DFT results

SrAuCuGe2 (I-4m2)
functional: r2SCAN-L
density of states N(E) averaged over approximately E_F ± 0.4 eV: 0.332 states/eV per atom

orthorhombic Mg₃ZrPt₂ (Pmc2₁), Cᵢ⁰, 24 atoms per supercell
functional: optB88-vdW
density of states N(E) averaged over approximately E_F ± 0.4 eV: 0.419 states/eV per atom

hexagonal ScIr₆Si₄ (P6̄m2), V_Ir⁰ (4-fold site), 33 atoms per supercell
functional: vdW-DF-cx
density of states N(E) averaged over approximately E_F ± 0.4 eV: 0.349 states/eV per atom

ZrV6Sn4 (C2/m), neutral N interstitial, 33-atom cell
functional: HSE03
density of states N(E) averaged over approximately E_F ± 0.4 eV: 0.459 states/eV per atom

orthorhombic La₃Ag₂ (Fmmm)
functional: BEEF-vdW
density of states N(E) averaged over approximately E_F ± 0.4 eV: 1.340 states/eV per atom

tetragonal Ba₂CaRuO₆ (I4/m), S_O (site 1 of 2), doped with 8.33% sulfur
functional: GGA-PBEsol
remark: not the ground state
density of states N(E) averaged over approximately E_F ± 0.4 eV: 0.413 states/eV per atom
spin polarization near the Fermi level: 55.27 %
net μ_spin per cell: 3.917 μB
highest spin moment of any atom: 1.026 μB

hexagonal Ta₅As₂P₃ (P6̄m2), Sb_P (site 2 of 2), 1 in every 9 substituted
functional: DFT-LDA
density of states N(E) averaged over approximately E_F ± 0.4 eV: 0.169 states/eV per atom

tetragonal YRh₄Si₂ (P4₂/mnm)
functional: optB88-vdW
density of states N(E) averaged over approximately E_F ± 0.4 eV: 0.650 states/eV per atom

orthorhombic AuBiOS (Cmme), Hᵢ⁰, 32 atoms per supercell
functional: WC
density of states N(E) averaged over approximately E_F ± 0.4 eV: 0.101 states/eV per atom

cubic Ba₂ScHfO₆ (Fm3̄m), V_Ba⁰, 30 atoms per supercell
functional: r²SCAN
density of states N(E) averaged over approximately E_F ± 0.4 eV: 0.865 states/eV per atom

tetragonal Hf₃ZrIr₄Sb₄ (P4̄2m)
functional: GGA-PBEsol
density of states N(E) averaged over approximately E_F ± 0.4 eV: 0.319 states/eV per atom
modulus of rigidity (Hill average): 63.89 GPa
Young's modulus E in the Hill approximation: 168.4 GPa
C11: 251.1 GPa
C12: 108.7 GPa
C13: 107.4 GPa

tetragonal Sc₃Si₂ (P4/mbm), V_Sc⁰ (4-fold site), 30 atoms per supercell
functional: DFT-LDA
density of states N(E) averaged over approximately E_F ± 0.4 eV: 0.926 states/eV per atom

monoclinic AgInSn (P2/m), In_Sn⁰, 24 atoms per supercell
functional: optB88-vdW
density of states N(E) averaged over approximately E_F ± 0.4 eV: 0.377 states/eV per atom

tetragonal Ba₄Mg₅La (P4/mmm)
functional: mTASK
density of states N(E) averaged over approximately E_F ± 0.4 eV: 0.776 states/eV per atom

Ca2Cu4GeAs3 (C222), P substituting for As (4-fold site), 1 in 9
functional: HSE
density of states N(E) averaged over approximately E_F ± 0.4 eV: 0.217 states/eV per atom

tetragonal V₅Ga₂Si (I4/mcm), Al_Ga, doped with 12.5% aluminum
functional: DFT-LDA
density of states N(E) averaged over approximately E_F ± 0.4 eV: 0.640 states/eV per atom

LaYAgZn (P4mm)
functional: r2SCAN+SOC
density of states N(E) averaged over approximately E_F ± 0.4 eV: 0.856 states/eV per atom

tetragonal Pd₃Au₁₂In (P4/mmm), Auᵢ⁰, 32 atoms per supercell
functional: HSE
density of states N(E) averaged over approximately E_F ± 0.4 eV: 0.234 states/eV per atom

La2Ru3CoGa4 (C222), Ir substituting for Ru (site 2 of 3), 1 in 9
functional: HSE
remark: doubtful: the average over energy may be far from the value at the Fermi level itself, and can even change the other way
density of states N(E) averaged over approximately E_F ± 0.4 eV: 0.324 states/eV per atom

trigonal Pt₅SSe₉ (P3m1), V_Se⁰ (site 7 of 9), 45 atoms per supercell
functional: r2SCAN+D3(BJ)
density of states N(E) averaged over approximately E_F ± 0.4 eV: 0.238 states/eV per atom

tetragonal ScGeSe (P4/nmm)
functional: HSE
remark: doubtful
density of states N(E) averaged over approximately E_F ± 0.4 eV: 0.240 states/eV per atom

Pt3Te8 (R-3)
functional: HSE
density of states N(E) averaged over approximately E_F ± 0.4 eV: 0.371 states/eV per atom

tetragonal Y₄AgIn (P4/mmm), Cu_Ag, 1 in every 4 substituted
functional: MS-PBEl
density of states N(E) averaged over approximately E_F ± 0.4 eV: 1.168 states/eV per atom

Pt7Cu4 (P-1)
functional: rMS-RPBEl
density of states N(E) averaged over approximately E_F ± 0.4 eV: 0.888 states/eV per atom

Pt5S4Se3Te3 (P1), neutral Pt vacancy (next to 2 S, 2 Se and 2 Te), 30-atom cell
functional: r2SCAN+D3(BJ)
remark: doubtful: the cell, or its vacuum, may be too small for this result
density of states N(E) averaged over approximately E_F ± 0.4 eV: 0.211 states/eV per atom

hexagonal MgNi (P6₃/mmc), Mg_Ni⁰, 36 atoms per supercell
functional: r²SCAN
density of states N(E) averaged over approximately E_F ± 0.4 eV: 0.668 states/eV per atom

tetragonal Nb₃Mo₂ (I4/mmm), Fe_Mo, 1 in every 10 substituted
functional: GGA-PBEsol
density of states N(E) averaged over approximately E_F ± 0.4 eV: 0.699 states/eV per atom

orthorhombic LaPdZn (Pnma), Hg_Zn, 1 in every 8 substituted
functional: MS-PBEl
density of states N(E) averaged over approximately E_F ± 0.4 eV: 0.645 states/eV per atom

trigonal TiHf₄NbC₆ (P3m1), P_C (site 1 of 6), 1 in every 24 substituted
functional: optB88-vdW
remark: doubtful
density of states N(E) averaged over approximately E_F ± 0.4 eV: 0.210 states/eV per atom

tetragonal Pt₂NiGa (P4/mmm)
functional: optB86b-vdW
density of states N(E) averaged over approximately E_F ± 0.4 eV: 0.824 states/eV per atom

purple plague (AuAl2) (Fm-3m)
functional: MVS
density of states N(E) averaged over approximately E_F ± 0.4 eV: 0.283 states/eV per atom

orthorhombic HfTi₅Ga₆ (Immm)
functional: GGA-PBEsol
density of states N(E) averaged over approximately E_F ± 0.4 eV: 0.720 states/eV per atom
modulus of rigidity (Hill average): 73.34 GPa
Young's modulus E in the Hill approximation: 184.5 GPa
isotropic Poisson ratio (VRH): 0.258
longitudinal acoustic velocity (polycrystalline average): 5.497 km s⁻¹
polycrystalline transverse sound velocity: 3.140 km s⁻¹